Relaxed structures from a DFT study of Ba on Al's site in GaAl3P4 (P-43m)

They can include metastable forms and reference structures, such as a clean host or a free molecule. Learned potentials proposed many of the starting structures, and made any amorphous part.

A periodic cell (Al35BaGa12P48, atomic moments summing to 0.5 μB), relaxed in r2SCAN:
96
Lattice="5.4726 10.9453 5.4726 5.4726 5.4726 -10.9453 -5.4726 10.9453 -5.4726" pbc="T T T"
P 1.357 15.057 -12.324
P 1.858 20.933 -11.838
Al 2.719 13.701 -10.962
Ga -0.038 16.393 -10.943
Al 2.844 19.093 -10.832
P 3.63 9.958 -10.033
P 6.822 12.263 -9.559
P 1.295 12.39 -9.608
P -1.401 15.044 -9.557
P 4.104 15.033 -9.579
P 1.36 17.757 -9.574
P 4.16 20.518 -9.515
Ba 5.477 8.865 -8.19
Al -2.714 10.944 -8.224
Al 2.6 11.032 -8.228
Al -0.033 13.713 -8.205
Al 5.472 13.67 -8.209
Al 2.731 16.392 -8.206
Al 0.005 19.134 -8.204
Al 5.474 19.114 -8.207
Al 2.747 21.887 -8.192
Al 5.471 24.626 -8.211
P 1.38 9.552 -6.851
P -1.341 12.307 -6.869
P 4.118 12.266 -6.86
P 6.788 20.513 -6.902
P 4.007 6.738 -6.765
P 1.373 15.029 -6.832
P 6.839 15.03 -6.84
P 4.1 17.756 -6.844
P 1.371 20.511 -6.847
P 4.095 23.273 -6.838
Al 8.103 19.087 -5.584
Ga -0.012 5.473 -5.456
Al 2.715 8.139 -5.459
Ga -5.437 10.92 -5.485
Ga 0.007 10.936 -5.488
Al -2.723 13.614 -5.485
Al 2.741 13.647 -5.477
Al 8.227 13.7 -5.455
Ga -0.001 16.396 -5.467
Ga 5.473 16.399 -5.464
Al 2.745 19.139 -5.485
Ga 5.462 21.886 -5.494
Ga 5.488 11.031 -5.334
P -4.024 12.217 -4.184
P 1.341 6.83 -4.068
P 4.106 9.545 -4.115
P -1.35 9.572 -4.13
P 1.376 12.293 -4.103
P -1.38 15.022 -4.096
P 4.092 15.03 -4.112
P 9.588 15.06 -4.099
P 1.384 17.767 -4.121
P 6.843 17.764 -4.095
P 4.112 20.511 -4.12
P 6.858 12.396 -4.015
Al 0.005 8.241 -2.764
Al -2.734 10.919 -2.77
Al 0.064 19.179 -2.767
Al 2.715 5.458 -2.723
Al 2.739 10.915 -2.738
Al 0.006 13.663 -2.731
Al 5.434 13.706 -2.679
Al 2.733 16.399 -2.738
Al 8.196 16.384 -2.707
Al -2.594 16.513 -2.719
Al 5.471 19.141 -2.747
P 1.359 4.074 -1.356
P 4.1 6.822 -1.366
P -1.4 6.915 -1.442
P 1.377 9.558 -1.357
P -1.374 12.294 -1.382
P 4.079 12.293 -1.361
P 1.365 15.037 -1.364
P 4.103 17.772 -1.382
P -1.279 17.872 -1.35
P 1.404 20.518 -1.398
P 6.808 15.041 -1.342
Ga -0.024 5.548 -0.129
Al 2.731 8.173 0.009
Ga -0.001 10.93 -0.006
Ga 5.471 10.933 -0.004
Al 2.726 13.666 0.01
Al 8.19 13.677 0.01
Ga 0.017 16.415 0.016
Al 2.751 19.149 -0.016
P 4.104 9.553 1.357
P 1.371 12.284 1.371
P 6.833 12.3 1.373
P 4.091 15.038 1.375
P 1.378 17.8 1.364
Al 2.743 10.915 2.732
Al 5.46 13.667 2.734
Al 2.721 16.412 2.722
P 4.107 12.284 4.094

A periodic cell (Al35BaGa12P48, charge +2, atomic moments summing to 0.5 μB), relaxed in r2SCAN:
96
Lattice="5.4726 10.9453 5.4726 5.4726 5.4726 -10.9453 -5.4726 10.9453 -5.4726" pbc="T T T"
Al -0.011 13.721 -13.69
P 1.365 15.051 -12.316
P 2.21 20.898 -11.49
Al 2.72 13.685 -10.96
Ga -0.079 16.363 -10.971
Al 2.816 18.747 -10.868
P 3.659 9.92 -10.011
P 3.798 20.828 -9.904
P 1.32 12.349 -9.611
P -1.401 15.022 -9.561
P 4.115 14.987 -9.565
P 6.868 12.206 -9.482
P 1.316 17.655 -9.512
Al 2.714 5.49 -8.192
Al -2.724 10.983 -8.217
Al 2.613 11.011 -8.175
Al 5.492 13.644 -8.186
Al -0.03 13.686 -8.203
Al 2.726 16.311 -8.181
Al 5.433 19.019 -8.24
Al 0.008 19.13 -8.181
Al 2.646 22.02 -8.148
Ba 5.636 9.003 -7.965
P 6.675 20.563 -6.996
P 6.826 15.069 -6.861
P 4.035 17.775 -6.867
P 1.354 20.544 -6.852
P 4.037 6.782 -6.8
P 1.37 9.546 -6.829
P 4.183 12.214 -6.819
P -1.34 12.313 -6.847
P 1.383 14.965 -6.808
P 4.092 23.31 -6.844
Al 8.031 19.102 -5.65
Ga -0.011 5.512 -5.458
Al 2.727 8.14 -5.46
Ga -0.002 10.93 -5.47
Al -2.735 13.614 -5.466
Al 8.225 13.79 -5.457
Ga 0.024 16.379 -5.461
Ga 5.458 16.422 -5.482
Al 2.717 19.18 -5.482
Ga 5.41 21.905 -5.487
Al 2.762 13.608 -5.445
Ga 5.545 11.065 -5.189
P 1.358 6.837 -4.061
P 4.128 9.537 -4.096
P -1.356 9.554 -4.121
P -4.079 12.288 -4.127
P 1.382 12.265 -4.081
P -1.363 15.01 -4.083
P 4.06 15.078 -4.13
P 9.584 15.111 -4.092
P 1.359 17.807 -4.127
P 6.814 17.797 -4.122
P 4.087 20.532 -4.115
P 6.836 12.537 -3.982
Al -0.003 8.211 -2.754
Al -2.766 10.903 -2.806
Al 2.72 16.451 -2.756
Al 5.455 19.164 -2.751
Al 0.077 19.283 -2.803
Al 2.732 5.453 -2.728
Al 2.741 10.898 -2.711
Al 0.028 13.663 -2.73
Al 5.388 13.803 -2.661
Al -2.455 16.521 -2.656
P 1.375 4.071 -1.365
P 4.121 6.796 -1.354
P -1.405 6.867 -1.41
P -1.303 12.186 -1.423
P 4.066 12.332 -1.379
P 1.357 15.078 -1.38
P 4.094 17.798 -1.385
P -1.254 18.008 -1.374
P 1.395 20.583 -1.383
P 1.401 9.486 -1.348
P 6.804 15.098 -1.343
Ga 0.036 5.527 -0.104
Ga 0.082 16.573 -0.086
Ga 0.017 0.037 0.003
Al 2.761 8.131 0.037
Ga 0.026 10.834 -0.012
Ga 5.449 10.979 -0.017
Al 2.719 13.709 -0.012
Al 8.164 13.704 -0.001
Al 2.743 19.183 -0.038
P 4.081 9.603 1.33
P 1.334 12.302 1.307
P 6.825 12.322 1.36
P 4.093 15.057 1.357
P 1.383 17.846 1.373
Al 2.723 10.952 2.714
Al 5.454 13.685 2.722
Al 2.72 16.422 2.688
P 4.078 12.32 4.077

A periodic cell (Al35BaGa12P48, charge -1), relaxed in r2SCAN:
96
Lattice="5.4726 10.9453 5.4726 5.4726 5.4726 -10.9453 -5.4726 10.9453 -5.4726" pbc="T T T"
Al -0.004 13.69 -13.687
P 4.061 12.329 -12.312
P 1.345 15.096 -12.335
P 4.063 17.807 -12.338
Ga 5.431 10.956 -10.951
Al 2.713 13.706 -10.967
Ga 5.448 16.435 -10.957
Al 2.742 8.229 -10.939
Ga -0.07 16.34 -10.86
Al 2.802 19.225 -10.877
P 4.029 9.658 -9.649
P 1.382 12.325 -9.609
P 4.086 15.06 -9.591
P 1.347 17.81 -9.608
P 6.831 17.777 -9.574
P -1.381 14.962 -9.496
P 4.168 20.538 -9.509
Al -2.709 10.941 -8.22
Al 2.733 10.948 -8.243
Al 0.054 13.643 -8.219
Al 5.461 13.687 -8.219
Al 2.72 16.434 -8.235
Al 5.502 19.148 -8.181
Al 2.735 21.906 -8.204
Al 8.197 21.884 -8.205
Ba 5.698 7.884 -7.952
P 1.374 9.569 -6.855
P -1.289 12.298 -6.901
P 4.088 12.326 -6.852
P 1.373 15.057 -6.861
P 4.1 17.78 -6.86
P 1.365 20.521 -6.854
P 6.835 15.044 -6.845
P 9.565 17.775 -6.85
P 6.845 20.512 -6.84
P 4.103 23.272 -6.838
P 3.671 6.472 -6.484
P 7.143 9.935 -6.542
Al -2.67 13.666 -5.574
Ga 0.005 10.925 -5.483
Al 2.725 13.685 -5.486
Al 8.211 13.683 -5.469
Ga -0.012 16.403 -5.496
Ga 5.466 16.412 -5.472
Al 2.743 19.149 -5.494
Ga 5.48 21.888 -5.481
Ga -0.009 5.466 -5.447
Al 2.635 8.191 -5.396
Ga 5.471 11.035 -5.414
P -3.749 11.962 -4.502
P 1.384 17.754 -4.153
P -1.289 9.49 -4.118
P 4.091 9.579 -4.124
P 1.359 12.316 -4.111
P 4.089 15.04 -4.109
P -1.394 15.053 -4.117
P 9.576 15.061 -4.107
P 6.841 17.775 -4.107
P 4.114 20.51 -4.122
P 1.313 6.818 -4.018
P 6.83 12.385 -4.033
Al -2.654 10.858 -2.807
Al -0.019 13.687 -2.753
Al 0.048 19.138 -2.801
Al 2.725 5.446 -2.727
Al -0.012 8.169 -2.688
Al 5.455 8.216 -2.748
Al 2.707 10.924 -2.747
Al 5.4 13.664 -2.693
Al 8.1 16.316 -2.72
Al 2.729 16.404 -2.744
Al 5.475 19.139 -2.738
P 1.404 20.457 -1.456
P 1.349 4.099 -1.367
P 4.09 6.844 -1.382
P 1.346 9.58 -1.364
P 4.046 12.28 -1.361
P 1.352 15.047 -1.373
P 4.103 17.766 -1.379
P -1.306 17.86 -1.386
P 6.748 14.975 -1.338
Ga 0.014 21.804 -0.104
Al 2.722 8.213 -0.009
Ga 5.462 10.938 -0.007
Al 2.712 13.675 0.004
Al 8.192 13.668 0.012
Ga -0.003 16.435 -0.003
Al 2.748 19.14 -0.015
P 1.358 6.854 1.356
P 4.104 9.564 1.357
P 6.832 12.294 1.374
P 4.081 15.036 1.375
P 1.374 17.795 1.37
Al 2.789 5.561 2.739
Al 2.736 10.929 2.729
Al 5.465 13.669 2.738

A periodic cell (Al35BaGa12P48, atomic moments summing to 0.5 μB), relaxed in r2SCAN:
96
Lattice="5.4726 10.9453 5.4726 5.4726 5.4726 -10.9453 -5.4726 10.9453 -5.4726" pbc="T T T"
Al 0 13.691 -13.68
P 1.382 15.059 -12.328
Al 2.733 13.7 -10.95
Al 2.745 19.176 -10.962
Ga 0.053 16.302 -10.822
P 3.706 10.053 -10.059
P 1.288 12.398 -9.604
P 4.108 15.055 -9.581
P 1.39 17.791 -9.57
P 6.836 17.783 -9.573
P 4.096 20.532 -9.586
P -1.396 14.992 -9.501
Al 5.429 19.147 -8.25
Al 0.011 8.212 -8.216
Ba 4.807 8.199 -8.209
Al -2.726 10.94 -8.212
Al 2.647 11.082 -8.238
Al -0.024 13.684 -8.161
Al 5.476 13.686 -8.22
Al 2.745 16.412 -8.203
Al 0.002 19.145 -8.212
Al 2.727 21.892 -8.217
P 1.42 9.56 -6.862
P -1.347 12.292 -6.851
P 4.115 12.314 -6.851
P 6.751 20.55 -6.923
P 4.08 23.279 -6.855
P 6.951 9.669 -6.782
P 1.377 15.049 -6.84
P 6.847 15.047 -6.843
P 4.109 17.785 -6.84
P 1.367 20.521 -6.847
P 3.7 6.366 -6.369
Al 8.112 19.177 -5.612
Ga -5.413 10.938 -5.492
Ga 0.023 10.945 -5.485
Ga 5.539 10.963 -5.473
Al -2.706 13.652 -5.477
Al 2.747 13.682 -5.479
Al 8.221 13.688 -5.47
Ga 0.005 16.413 -5.474
Ga 5.489 16.417 -5.472
Al 2.739 19.153 -5.48
Ga 5.442 21.91 -5.487
Al 2.649 8.186 -5.342
P -3.994 12.237 -4.188
P -1.35 9.579 -4.145
P 4.125 9.576 -4.122
P 1.383 12.315 -4.11
P 6.839 12.352 -4.077
P -1.363 15.053 -4.112
P 4.105 15.055 -4.108
P 9.589 15.066 -4.106
P 1.375 17.785 -4.118
P 6.885 17.799 -4.092
P 4.11 20.52 -4.113
P 1.284 6.824 -4.025
Al -2.708 10.941 -2.773
Al 2.73 10.923 -2.75
Al 0.016 19.155 -2.758
Al -0.005 2.741 -2.735
Al 2.731 5.471 -2.722
Al -0.035 8.263 -2.742
Al 5.41 13.645 -2.729
Al -0.001 13.68 -2.746
Al 8.112 16.279 -2.712
Al -2.701 16.433 -2.719
Al 2.733 16.419 -2.744
P 1.38 4.091 -1.365
P 4.104 6.845 -1.37
P -1.395 6.906 -1.425
P 1.365 9.577 -1.373
P -1.367 12.315 -1.38
P 4.066 12.283 -1.365
P 1.366 15.051 -1.378
P -1.343 17.825 -1.378
P 4.107 17.792 -1.385
P 1.378 20.504 -1.406
P 6.742 14.975 -1.337
Ga 0.067 5.593 -0.112
Al 2.744 8.221 -0.005
Ga 5.472 10.942 -0.001
Ga 0 10.953 -0.01
Al 2.716 13.674 -0.005
Al 8.193 13.67 0.017
Ga -0.004 16.425 -0.01
Ga 5.438 16.417 0.013
Al 2.739 19.159 -0.018
P 1.394 6.857 1.371
P 4.107 9.581 1.366
P 6.834 12.306 1.38
P 4.08 15.039 1.372
P 1.363 17.806 1.355
Al 2.739 10.943 2.735
Al 2.72 16.432 2.717
P 4.106 12.315 4.105

A periodic cell (Al17BaGa6P24, net moment 1 μB), relaxed in HSE06:
48
Lattice="-5.4726 -5.4726 5.4726 -5.4726 5.4726 5.4726 -5.4726 0 -10.9453" pbc="T T T"
Al -8.22 -0.079 -8.186
P -9.576 -1.458 -6.813
P -6.923 1.206 -6.779
Al -8.198 -2.868 -5.472
Ga -5.515 -0.088 -5.473
Al -8.248 2.6 -5.49
Ga -10.924 5.391 -5.491
P -9.528 -4.251 -4.177
P -6.867 -1.456 -4.077
P -9.622 1.284 -4.07
P -4.118 1.292 -4.116
Al -5.499 -2.738 -2.67
Ba -10.961 -2.076 -2.724
Al -2.747 -0.052 -2.747
Al -8.083 0.055 -2.727
Al -10.958 2.697 -2.745
P -12.294 1.283 -1.419
P -6.763 1.415 -1.36
P -9.59 4.053 -1.385
P -4.11 -1.384 -1.349
P -9.103 -1.008 -0.894
Ga -5.472 -0.029 0.017
Al -8.22 2.718 -0.021
Al -8.111 -2.836 0.116
Ga -10.957 0.048 0.122
P -12.342 -1.456 1.318
P -6.853 4.089 1.329
P -6.809 -1.374 1.442
P -4.092 1.316 1.37
P -9.586 1.432 1.43
Al -10.934 -2.749 2.661
Al -13.698 -0.073 2.691
Al -8.218 0.007 2.727
Al -5.466 2.736 2.653
Al -5.507 -2.752 2.789
P -9.629 -1.376 4.005
P -6.85 1.43 4.025
P -6.851 -4.179 4.095
P -12.347 1.315 4.082
P -4.097 4.019 4.06
Al -8.327 -2.832 5.337
Ga -5.484 0.04 5.336
Ga -10.964 -0.031 5.432
Al -8.217 2.716 5.474
P -7.324 -1.021 6.359
P -9.675 1.414 6.811
P -6.849 4.054 6.837
Al -8.355 0.053 8.175

A periodic cell (Al17BaGa6P24, charge -1), relaxed in HSE06:
48
Lattice="-5.4726 -5.4726 5.4726 -5.4726 5.4726 5.4726 -5.4726 0 -10.9453" pbc="T T T"
P -9.605 -1.459 -6.799
P -7.03 1.102 -6.679
Al -8.178 -2.836 -5.485
Al -8.27 2.632 -5.472
Ga -5.508 -0.109 -5.432
P -9.436 -4.342 -4.265
P -9.627 1.321 -4.071
P -4.102 1.31 -4.129
P -6.873 -1.451 -4.041
Al -5.497 -2.733 -2.654
Ba -10.971 -2.399 -2.71
Al -2.748 -0.04 -2.749
Al -8.124 0.065 -2.71
Al -10.96 2.712 -2.744
P -12.293 1.32 -1.418
P -6.759 1.433 -1.384
P -9.585 4.064 -1.38
P -4.11 -1.371 -1.34
P -9.167 -1.006 -0.967
Ga -5.487 -0.011 0.012
Al -8.219 2.708 -0.021
Al -8.138 -2.761 0.083
Ga -10.935 0.058 0.084
P -12.31 -1.455 1.302
P -6.856 4.101 1.318
P -6.813 -1.37 1.444
P -4.087 1.331 1.357
P -9.599 1.446 1.439
Al -5.467 2.743 2.637
Al -10.918 -2.74 2.657
Al -13.655 -0.096 2.694
Al -8.217 0.022 2.726
Al -5.52 -2.746 2.793
Al -2.791 -0.104 2.752
P -9.621 -1.368 4.008
P -6.837 1.446 4.012
P -4.087 4.025 4.024
P -6.867 -4.165 4.104
P -12.352 1.329 4.095
Al -8.298 -2.762 5.369
Ga -10.953 -0.014 5.436
Ga -5.502 0.053 5.366
Ga -5.456 5.372 5.414
Al -8.218 2.709 5.47
P -7.252 -1.024 6.427
P -9.676 1.429 6.831
P -6.853 4.065 6.83
Al -8.311 0.062 8.155

A periodic cell (Al17BaGa6P24, net moment 1 μB), relaxed in HSE06 with forces of up to 0.27 eV/Å left:
48
Lattice="-5.4726 -5.4726 5.4726 -5.4726 5.4726 5.4726 -5.4726 0 -10.9453" pbc="T T T"
P -7.061 1.132 -6.711
Al -8.217 -2.816 -5.51
Ga -5.545 -0.089 -5.464
Al -8.285 2.661 -5.488
P -9.477 -4.322 -4.293
P -6.89 -1.448 -4.055
P -9.636 1.338 -4.08
P -4.132 1.33 -4.145
Al -2.761 -0.024 -2.764
Al -8.083 0.137 -2.772
Al -5.507 -2.718 -2.658
Al -10.968 2.73 -2.749
Ba -10.699 -2.47 -2.436
P -4.115 -1.363 -1.358
P -12.31 1.338 -1.426
P -6.762 1.455 -1.361
P -9.597 4.085 -1.387
P -9.019 -0.819 -0.812
Ga -5.454 0.013 0.004
Al -8.222 2.758 -0.015
Al -8.089 -2.783 0.131
Ga -10.996 0.133 0.123
P -12.302 -1.446 1.309
P -6.855 4.106 1.34
P -6.795 -1.33 1.441
P -4.093 1.353 1.353
P -9.578 1.464 1.445
Al -10.899 -2.715 2.681
Al -13.686 -0.077 2.665
Al -2.806 -0.092 2.723
Al -5.476 2.727 2.664
Al -5.508 -2.771 2.78
Al -8.212 0.035 2.754
P -9.602 -1.35 4.048
P -4.112 4.043 4.03
P -6.892 -4.148 4.085
P -4.151 -1.438 4.117
P -12.368 1.337 4.079
P -6.84 1.425 4.056
Al -8.26 -2.744 5.409
Ga -5.525 0.006 5.411
Ga -5.498 5.385 5.395
Ga -10.964 -0.007 5.451
Al -8.225 2.721 5.467
P -7.047 -1.234 6.64
P -9.647 1.405 6.822
P -6.864 4.072 6.824
Al -8.281 0.012 8.141

A periodic cell (Al17BaGa6P24, charge +1), relaxed in HSE06:
48
Lattice="-5.4726 -5.4726 5.4726 -5.4726 5.4726 5.4726 -5.4726 0 -10.9453" pbc="T T T"
P -7.322 0.883 -6.488
Al -8.257 -2.816 -5.467
Ga -5.448 -0.161 -5.42
Al -8.38 2.745 -5.422
P -9.588 -4.17 -4.148
P -6.861 -1.458 -4.079
P -9.665 1.336 -4.077
Al -2.735 -0.002 -2.787
Al -8.075 0.134 -2.844
Al -5.462 -2.73 -2.669
Al -10.992 2.745 -2.729
Ba -10.934 -2.722 -1.868
P -4.09 -1.343 -1.385
P -12.342 1.36 -1.409
P -6.757 1.442 -1.392
P -9.556 4.091 -1.431
P -9.08 -0.865 -0.997
Ga -5.436 0.025 -0.026
Al -8.184 2.765 -0.035
Al -8.036 -2.737 0.07
Ga -10.962 0.169 0.071
P -9.578 -4.091 1.285
P -12.271 -1.419 1.276
P -4.092 1.386 1.338
P -6.831 4.112 1.335
P -6.763 -1.319 1.41
P -9.54 1.457 1.406
Al -2.88 -0.154 2.629
Al -13.677 -0.019 2.618
Al -5.485 -2.786 2.748
Al -10.879 -2.698 2.685
Al -8.189 0.028 2.732
Al -5.477 2.731 2.694
P -6.878 -4.125 4.077
P -4.167 -1.453 4.135
P -9.552 -1.353 4.059
P -12.328 1.333 4.059
P -6.832 1.397 4.072
Al -8.19 -2.709 5.448
Ga -10.93 -0.009 5.443
Ga -5.547 -0.036 5.446
Al -8.206 2.735 5.443
P -6.877 -1.361 6.794
P -9.599 1.397 6.801
P -6.836 4.088 6.802
Al -8.222 -0.003 8.105
P -9.579 -1.376 9.503
Ga -10.935 -0.004 10.897

A periodic cell (Al17BaGa6P24, charge +1), relaxed in HSE06:
48
Lattice="-5.4726 -5.4726 5.4726 -5.4726 5.4726 5.4726 -5.4726 0 -10.9453" pbc="T T T"
P -7.345 0.856 -6.448
Al -8.246 -2.81 -5.475
Ga -5.443 -0.168 -5.408
Al -8.383 2.749 -5.408
P -9.564 -4.195 -4.176
P -6.861 -1.461 -4.063
P -9.667 1.337 -4.069
Al -2.735 -0.007 -2.784
Al -8.076 0.135 -2.831
Al -5.461 -2.73 -2.662
Al -10.993 2.744 -2.727
Ba -10.943 -2.716 -1.968
P -4.09 -1.341 -1.379
P -12.338 1.36 -1.406
P -6.759 1.448 -1.396
P -9.559 4.091 -1.428
P -9.055 -0.855 -0.948
Ga -5.439 0.029 -0.026
Al -8.185 2.767 -0.034
Al -8.035 -2.758 0.082
Ga -10.966 0.171 0.082
P -9.579 -4.099 1.294
P -12.269 -1.42 1.281
P -4.093 1.389 1.335
P -6.83 4.112 1.336
P -6.762 -1.325 1.411
P -9.541 1.462 1.412
Al -2.876 -0.147 2.625
Al -13.67 -0.026 2.626
Al -10.878 -2.698 2.687
Al -8.185 0.03 2.728
Al -5.477 2.732 2.692
Al -5.484 -2.782 2.751
P -6.875 -4.127 4.073
P -4.156 -1.44 4.128
P -9.553 -1.346 4.05
P -12.323 1.328 4.066
P -6.835 1.403 4.068
Al -8.203 -2.714 5.43
Ga -10.928 -0.014 5.443
Ga -5.541 -0.021 5.434
Al -8.208 2.735 5.444
P -6.909 -1.331 6.757
P -9.604 1.398 6.802
P -6.838 4.089 6.802
Al -8.231 0.006 8.113
P -9.576 -1.383 9.504
Ga -10.94 -0.015 10.888

A periodic cell (Al17BaGa6P24, charge +3), relaxed in HSE06 with forces of up to 0.14 eV/Å left:
48
Lattice="-5.4726 -5.4726 5.4726 -5.4726 5.4726 5.4726 -5.4726 0 -10.9453" pbc="T T T"
P -9.553 4.053 -6.844
P -7.174 0.963 -6.567
Al -8.285 -2.866 -5.491
Ga -5.432 -0.184 -5.46
Al -8.327 2.668 -5.375
P -9.653 -4.101 -4.085
P -6.922 -1.453 -4.119
P -4.147 1.237 -4.086
P -9.612 1.232 -3.983
Al -5.521 -2.666 -2.676
Al -2.737 -0.101 -2.749
Al -7.978 0.064 -2.678
Al -10.974 2.707 -2.734
Ba -11.046 -2.157 -2.159
P -12.262 1.295 -1.368
P -6.718 1.535 -1.421
P -9.551 4.064 -1.447
P -4.115 -1.37 -1.341
P -8.766 -1.019 -0.588
Ga -5.397 0.13 -0.103
Al -8.119 -3.175 0.01
Ga -16.377 -0.011 0.001
Al -8.168 2.787 -0.045
Ga -10.878 0.182 0.234
P -7.143 -1.1 1.001
P -12.283 -1.406 1.262
P -6.807 4.096 1.339
P -4.081 1.369 1.377
P -9.54 1.581 1.463
Al -10.876 -2.668 2.628
Al -2.812 -0.155 2.632
Al -13.72 -0.032 2.601
Al -5.56 -2.854 2.682
Al -8.236 0.127 2.749
Al -5.448 2.756 2.696
P -4.197 -1.472 4.02
P -9.52 -1.362 4.008
P -12.245 1.213 3.987
P -6.874 -4.176 4.059
P -6.798 1.409 4.071
Al -8.27 -2.828 5.355
Ga -10.907 -0.09 5.416
Ga -5.422 0.013 5.379
Al -8.192 2.737 5.446
P -7.198 -1.073 6.483
P -9.635 1.394 6.752
P -6.814 4.058 6.799
Al -8.335 0.09 8.235

A periodic cell (Al17BaGa6P24, charge +2, net moment 1 μB), relaxed in HSE06:
48
Lattice="-5.4726 -5.4726 5.4726 -5.4726 5.4726 5.4726 -5.4726 0 -10.9453" pbc="T T T"
P -6.933 1.218 -6.817
P -9.56 4.021 -6.833
Al -8.256 -2.88 -5.499
Ga -5.57 -0.119 -5.509
Al -8.233 2.574 -5.471
Ga -10.921 5.406 -5.471
P -9.606 -4.174 -4.143
P -6.932 -1.46 -4.096
P -4.184 1.205 -4.077
P -9.586 1.248 -3.998
Al -5.55 -2.678 -2.662
Al -2.765 -0.103 -2.738
Al -7.968 0.085 -2.674
Al -10.953 2.701 -2.742
Ba -10.807 -1.989 -2.443
P -12.243 1.279 -1.38
P -6.725 1.543 -1.389
P -9.595 4.074 -1.405
P -4.133 -1.386 -1.325
P -8.761 -1.007 -0.557
Ga -5.41 0.118 -0.079
Al -8.161 -3.174 0.045
Al -8.21 2.787 -0.027
Ga -10.902 0.131 0.245
P -7.157 -1.109 1.027
P -12.31 -1.436 1.281
P -4.089 1.342 1.395
P -6.831 4.086 1.355
P -9.575 1.56 1.475
Al -10.883 -2.68 2.633
Al -13.73 -0.076 2.628
Al -2.742 -0.08 2.726
Al -5.451 2.747 2.696
Al -5.524 -2.875 2.751
Al -8.255 0.124 2.765
P -4.17 -1.456 4.034
P -9.541 -1.367 4.025
P -12.281 1.213 4.016
P -6.891 -4.192 4.079
P -6.813 1.414 4.08
Al -8.295 -2.843 5.375
Ga -10.936 -0.092 5.432
Ga -5.418 0.025 5.38
Al -8.206 2.733 5.475
P -7.254 -1.039 6.443
P -9.648 1.378 6.778
P -6.842 4.052 6.833
Al -8.344 0.061 8.259

A periodic cell (Al17BaGa6P24, net moment 1 μB), relaxed in DD-RSH-CAM:
48
Lattice="-5.4726 -5.4726 5.4726 -5.4726 5.4726 5.4726 -5.4726 0 -10.9453" pbc="T T T"
Al -8.222 -0.08 -8.186
P -9.571 -1.463 -6.814
P -6.924 1.211 -6.787
Al -8.196 -2.87 -5.47
Ga -5.514 -0.087 -5.475
Al -8.249 2.598 -5.491
Ga -10.925 5.392 -5.488
P -9.527 -4.246 -4.169
P -6.869 -1.458 -4.075
P -9.62 1.286 -4.067
P -4.115 1.294 -4.114
Al -5.499 -2.737 -2.669
Ba -10.961 -2.068 -2.724
Al -2.747 -0.053 -2.748
Al -8.082 0.055 -2.728
Al -10.958 2.696 -2.745
P -4.107 -1.387 -1.351
P -12.296 1.284 -1.423
P -6.765 1.418 -1.364
P -9.587 4.05 -1.389
P -9.096 -1.008 -0.893
Ga -5.474 -0.03 0.017
Al -8.22 2.717 -0.022
Al -8.11 -2.838 0.116
Ga -10.959 0.048 0.123
P -12.346 -1.461 1.318
P -6.856 4.086 1.33
P -6.813 -1.378 1.446
P -4.091 1.318 1.374
P -9.583 1.435 1.433
Al -10.934 -2.748 2.659
Al -13.697 -0.074 2.691
Al -8.218 0.007 2.726
Al -5.466 2.736 2.652
Al -5.507 -2.752 2.791
P -9.625 -1.379 4.001
P -6.853 1.433 4.022
P -6.854 -4.177 4.092
P -12.348 1.316 4.079
P -4.096 4.017 4.059
Al -8.329 -2.834 5.337
Ga -5.482 0.041 5.334
Ga -10.962 -0.032 5.432
Al -8.217 2.716 5.475
P -7.331 -1.02 6.358
P -9.673 1.418 6.815
P -6.851 4.052 6.841
Al -8.356 0.053 8.176

A periodic cell (Al17BaGa6P24, charge -1), relaxed in DD-RSH-CAM:
48
Lattice="-5.4726 -5.4726 5.4726 -5.4726 5.4726 5.4726 -5.4726 0 -10.9453" pbc="T T T"
P -9.602 -1.464 -6.8
P -7.034 1.105 -6.683
Al -8.176 -2.836 -5.484
Al -8.272 2.632 -5.473
Ga -5.507 -0.108 -5.433
P -9.432 -4.339 -4.26
P -9.625 1.323 -4.067
P -4.099 1.312 -4.127
P -6.874 -1.453 -4.039
Al -5.496 -2.732 -2.654
Ba -10.972 -2.393 -2.709
Al -2.748 -0.041 -2.749
Al -8.123 0.065 -2.712
Al -10.96 2.712 -2.744
P -12.295 1.322 -1.421
P -6.761 1.436 -1.388
P -9.582 4.062 -1.384
P -4.107 -1.373 -1.341
P -9.161 -1.006 -0.967
Ga -5.49 -0.012 0.012
Al -8.219 2.708 -0.022
Al -8.137 -2.764 0.082
Ga -10.936 0.059 0.085
P -12.313 -1.459 1.302
P -6.859 4.099 1.32
P -6.817 -1.374 1.447
P -4.087 1.332 1.36
P -9.597 1.449 1.442
Al -5.468 2.744 2.637
Al -10.917 -2.739 2.656
Al -13.653 -0.097 2.694
Al -8.217 0.022 2.726
Al -5.521 -2.746 2.794
Al -2.794 -0.105 2.752
P -9.617 -1.372 4.005
P -6.839 1.449 4.01
P -4.086 4.023 4.023
P -6.87 -4.163 4.102
P -12.353 1.33 4.092
Al -8.3 -2.765 5.369
Ga -10.95 -0.014 5.437
Ga -5.5 0.053 5.366
Ga -5.457 5.373 5.416
Al -8.217 2.709 5.471
P -7.258 -1.025 6.427
P -9.674 1.432 6.835
P -6.856 4.063 6.834
Al -8.312 0.062 8.156
